Computed values

We ran PBE on an As-for-Pb substitution in TaPbSe$_{2}$ [P-6m2] (11.1% As) and found that its unit-cell parameter a is 3.470 Å, its cell length c is 9.452 Å, its avg. dopant–NN distance (8 neighbors) is 3.287 Å and its ΔV/V (per-atom volumes) is -1.026 %. When CuSnO2 [P4mm] is calculated with PBE+D3(BJ), the unit-cell parameter a is 3.859 Å, the cell length c is 4.059 Å, the theoretical density is 5.886 g/cm³, the average nearest-neighbor distance is 2.035 Å and the mean layer spacing is 4.059 Å. We ran r2SCAN on ordered Sn$_{1.5}$GeSi$_{0.5}$N$_{4}$ [Pm] and found that its unit-cell parameter a is 8.297 Å, its lattice constant b is 3.215 Å, its cell length c is 8.324 Å and its lattice angle β of the conventional cell is 118.3 °. We ran r2SCAN on ordered LiTa$_{0.5}$Nb$_{0.5}$O$_{3}$ [R3] and found that its unit-cell parameter a is 5.134 Å and its cell length c is 13.85 Å. We ran PBE on WIrO$_{4}$ [Cmmm] and found that its unit-cell parameter a is 6.604 Å, its lattice constant b is 6.757 Å and its cell length c is 3.049 Å. When a Mo-for-Ta substitution in Ta$_{2}$O$_{5}$ [Pmmn] (12.5% Mo) is calculated with PBE, the unit-cell parameter a is 3.882 Å, the lattice constant b is 13.04 Å, the cell length c is 3.912 Å, the avg. dopant–NN distance (6 neighbors) is 1.984 Å and the ΔV/V (per-atom volumes) is -0.215 %. We ran LDA on CdHgAsI [R3m] and found that its unit-cell parameter a is 4.448 Å, its cell length c is 22.28 Å, its theoretical density is 6.720 g/cm³, its average nearest-neighbor distance is 2.643 Å and its minimum distance between any two atoms is 2.530 Å. When rutile WO$_{2}$ [P4$_{2}$/mnm] is calculated with PBE, the unit-cell parameter a is 4.997 Å, the cell length c is 2.700 Å, the theoretical density is 10.63 g/cm³, the average nearest-neighbor distance is 1.982 Å and the minimum distance between any two atoms is 1.982 Å. Experiment gives WO2 (δ, P21/c) a density of 10.82 g/cm³ (theoretical (X-ray) density). When HfTaSe$_{3}$Te [Pm] is calculated with r2SCAN+D3(BJ), the unit-cell parameter a is 6.343 Å, the lattice constant b is 3.648 Å and the cell length c is 12.77 Å. When layered hexagonal AlN is calculated with PBE, the unit-cell parameter a is 3.322 Å, the cell length c is 4.192 Å, the theoretical density is 3.398 g/cm³, the average nearest-neighbor distance is 1.918 Å and the minimum distance between any two atoms is 1.918 Å. As measured, AlN (P63mc) has a density of 3.3 g/cm³ (ceramic, AlN > 97%). We ran PBE on ordered CoGe$_{0.5}$Si$_{0.5}$ [P2$_{1}$] and found that its unit-cell parameter a is 4.535 Å, its lattice constant b is 4.537 Å, its cell length c is 4.551 Å, its theoretical density is 7.752 g/cm³, its average nearest-neighbor distance is 2.345 Å and its lattice angle β of the conventional cell is 90.61 °. We ran PBEsol on a gallium-for-indium substitution (Ga_In) in Cs2AgInCl6 double perovskite [No. 225] (1 out of 4) and found that its unit-cell parameter a is 10.33 Å, its avg. dopant–NN distance (6 neighbors) is 2.397 Å and its ΔV/V (per-atom volumes) is -1.490 %. When Hg$_{3}$S$_{2}$Te [C2] is calculated with PBE+D3(BJ), the unit-cell parameter a is 7.683 Å, the lattice constant b is 4.226 Å and the cell length c is 9.697 Å. We ran PBE on Pb4Al2TaNbO12 [I4/mmm] and found that its unit-cell parameter a is 5.636 Å and its cell length c is 15.80 Å. We ran PBEsol on MgZn$_{2}$O$_{3}$ [Cm] and found that its unit-cell parameter a is 11.77 Å, its lattice constant b is 3.261 Å, its cell length c is 7.653 Å, its theoretical density is 4.740 g/cm³, its average nearest-neighbor distance is 1.968 Å and its lattice angle β of the conventional cell is 104.4 °. When RuRh [R-3m] is calculated with PBE, the unit-cell parameter a is 2.692 Å, the cell length c is 13.29 Å, the theoretical density is 12.18 g/cm³, the average nearest-neighbor distance is 2.692 Å and the minimum distance between any two atoms is 2.692 Å. We ran PBEsol on Ti2HfCN2 [Imm2] and found that its unit-cell parameter a is 3.080 Å, its lattice constant b is 4.332 Å, its cell length c is 9.252 Å, its theoretical density is 8.453 g/cm³, its average nearest-neighbor distance is 2.135 Å and its minimum distance between any two atoms is 2.111 Å. When Te substituting for As (4-fold site) in Zn4ZrP2As2 [P4/mmm] (25% Te) is calculated with PBEsol, the unit-cell parameter a is 3.978 Å, the cell length c is 11.24 Å, the avg. dopant–NN distance (4 neighbors) is 2.813 Å and the ΔV/V (per-atom volumes) is 2.714 %. When a Ga-for-Al substitution (site 3 of 4) in Cu$_{3}$Al$_{5}$ [Pmm2] (10% Ga) is calculated with PBE, the unit-cell parameter a is 3.813 Å, the lattice constant b is 5.545 Å, the cell length c is 5.474 Å, the avg. dopant–NN distance (12 neighbors) is 2.748 Å and the ΔV/V (per-atom volumes) is 0.220 %. When inverse spinel MgGa$_{2}$O$_{4}$ [Imma] is calculated with r2SCAN, the unit-cell parameter a is 5.814 Å, the lattice constant b is 5.898 Å and the cell length c is 8.241 Å. When chalcopyrite CuAlSe2 [I-42d] is calculated with PBEsol, the unit-cell parameter a is 5.569 Å and the cell length c is 11.05 Å. As measured, it has a = 5.6, c = 10.91 Å (chalcopyrite). We ran PBEsol on an As-for-S substitution (site 1 of 2) in InGaS$_{3}$ [R32] (1 in 18) and found that its unit-cell parameter a is 6.406 Å, its cell length c is 17.10 Å, its avg. dopant–NN distance (4 neighbors) is 2.652 Å and its ΔV/V (per-atom volumes) is 1.433 %. We ran r2SCAN on a P-for-Ge substitution (site 7 of 8) in Pb$_{3}$Ge$_{8}$C [Pm] (12.5% P) and found that its unit-cell parameter a is 9.022 Å, its lattice constant b is 3.799 Å, its cell length c is 9.132 Å, its avg. dopant–NN distance (4 neighbors) is 2.405 Å and its ΔV/V (per-atom volumes) is -2.607 %. We ran r2SCAN on a Ge-for-Si substitution in hexagonal Ti$_{5}$Si$_{3}$ (8.33% Ge) and found that its unit-cell parameter a is 7.457 Å, its cell length c is 5.126 Å, its avg. dopant–NN distance (11 neighbors) is 2.741 Å and its ΔV/V (per-atom volumes) is 0.364 %. When an As-for-Se substitution in 1T-SnSSe (11.1% As) is calculated with rev-vdW-DF2, the unit-cell parameter a is 3.781 Å, the cell length c is 5.889 Å, the avg. dopant–NN distance (3 neighbors) is 2.729 Å and the ΔV/V (per-atom volumes) is -1.342 %. When a Fe-for-Cu substitution (site 2 of 2) in MgCu$_{2}$ [R-3m] (under -1.5% of biaxial strain in the (111) plane, 6.25% Fe) is calculated with PBEsol, the unit-cell parameter a is 4.835 Å, the cell length c is 12.17 Å, the avg. dopant–NN distance (6 neighbors) is 2.443 Å and the ΔV/V (per-atom volumes) is 0.119 %. We ran r2SCAN on a Sb-for-Ge substitution in ordered Sn$_{0.5}$Ge$_{0.25}$Si$_{0.25}$ [P-4m2] (12.5% Sb) and found that its unit-cell parameter a is 4.317 Å, its cell length c is 6.130 Å, its avg. dopant–NN distance (4 neighbors) is 2.852 Å and its ΔV/V (per-atom volumes) is 2.266 %. We ran PBEsol on Nb$_{6}$As$_{5}$P [C2] and found that its unit-cell parameter a is 4.839 Å, its lattice constant b is 11.55 Å and its cell length c is 7.639 Å. We ran r2SCAN on an In-for-Sn substitution (site 3 of 4) in Au$_{3}$Cu$_{5}$Sn$_{8}$ [P2/m] (1 in 16) and found that its unit-cell parameter a is 5.222 Å, its lattice constant b is 4.205 Å, its cell length c is 14.66 Å, its avg. dopant–NN distance (6 neighbors) is 2.790 Å and its ΔV/V (per-atom volumes) is -0.258 %. When an As-for-Te substitution (6-fold site) in Sb$_{2}$Te$_{3}$ [R-3m] (8.33% As) is calculated with PBE+D3(BJ), the unit-cell parameter a is 4.210 Å, the avg. dopant–NN distance (6 neighbors) is 2.981 Å and the ΔV/V (per-atom volumes) is -3.219 %. When a Ce-for-Y substitution in Cs$_{2}$AgYCl$_{6}$ [Fm-3m] (1 in 4) is calculated with PBEsol, the unit-cell parameter a is 10.62 Å, the avg. dopant–NN distance (6 neighbors) is 2.703 Å and the ΔV/V (per-atom volumes) is 1.437 %. We ran PBEsol on CoAg [R-3m] and found that its unit-cell parameter a is 2.671 Å, its cell length c is 13.32 Å, its theoretical density is 10.10 g/cm³, its average nearest-neighbor distance is 2.671 Å and its minimum distance between any two atoms is 2.671 Å.